monoclinic BeNa₂SiO₄ [P2₁/c], neutral vacant oxygen site | r²SCAN | net magnetic moment of the vacancy supercell relative to the pristine supercell: 0.00 Bohr magnetons
Y2CoAl4Ge2 [I4/mmm], neutral Co vacancy | r²SCAN | net magnetic moment of the vacancy supercell relative to the pristine supercell: 0.00 Bohr magnetons
Ba6Ge5N2 [Pmmn], neutral N vacancy | r²SCAN | net magnetic moment of the vacancy supercell relative to the pristine supercell: 0.00 Bohr magnetons
monoclinic SnZnAg₂TeSe₃ [Cm], neutral vacant silver site | r2SCAN+rVV10 | net magnetic moment of the vacancy supercell relative to the pristine supercell: 0.00 Bohr magnetons
GaAlSb2 [R3m], neutral Ga vacancy | r2SCAN+rVV10 | net magnetic moment of the vacancy supercell relative to the pristine supercell: 0.00 Bohr magnetons
La2AuSi3 [Fmmm], neutral Au vacancy | r²SCAN | net magnetic moment of the vacancy supercell relative to the pristine supercell: 0.00 Bohr magnetons
trigonal Ga₂Pd₃Mg [P-3m1], neutral vacant gallium site | r²SCAN | net magnetic moment of the vacancy supercell relative to the pristine supercell: 0.00 Bohr magnetons
rhombohedral NbTa₂Hf₂C₅ [R3m], neutral vacant carbon site | r²SCAN | net magnetic moment of the vacancy supercell relative to the pristine supercell: 0.00 Bohr magnetons
CaTi4N6 [Cmcm], neutral N vacancy | r²SCAN | net magnetic moment of the vacancy supercell relative to the pristine supercell: 0.00 Bohr magnetons
ZrAsTe [Immm], neutral Te vacancy | r2SCAN+rVV10 | net magnetic moment of the vacancy supercell relative to the pristine supercell: 0.00 Bohr magnetons
trigonal ordered AgGa₀.₅Al₀.₅O₂ [P-3m1], neutral vacant oxygen site | r²SCAN | net magnetic moment of the vacancy supercell relative to the pristine supercell: 0.00 Bohr magnetons
rhombohedral InSbSi₂Te₆ [R3], neutral vacant antimony site | r2SCAN+rVV10 | net magnetic moment of the vacancy supercell relative to the pristine supercell: 0.00 Bohr magnetons
K2AgP [Cmcm], neutral Ag vacancy | r²SCAN | net magnetic moment of the vacancy supercell relative to the pristine supercell: 1 Bohr magnetons
Er2Sn2O7 [Fd-3m], neutral O vacancy | r²SCAN (remark: 4f moments left out) | net magnetic moment of the vacancy supercell relative to the pristine supercell: 0.00 Bohr magnetons
In2BiSe [I41/amd], neutral In vacancy | r2SCAN+rVV10 | net magnetic moment of the vacancy supercell relative to the pristine supercell: 0.00 Bohr magnetons
Ta2W3N6 [P63/mcm], neutral N vacancy | r²SCAN | net magnetic moment of the vacancy supercell relative to the pristine supercell: 0.65 Bohr magnetons
Co2FeAl [Fm-3m], neutral Co vacancy | r²SCAN | net magnetic moment of the vacancy supercell relative to the pristine supercell: -1.63 Bohr magnetons
monoclinic strontium monoaluminate, neutral vacant oxygen site | r²SCAN | net magnetic moment of the vacancy supercell relative to the pristine supercell: 0.00 Bohr magnetons
monoclinic ZrGa₄O₈ [C2/m], neutral vacant oxygen site | HSE06 | net magnetic moment of the vacancy supercell relative to the pristine supercell: 0.00 Bohr magnetons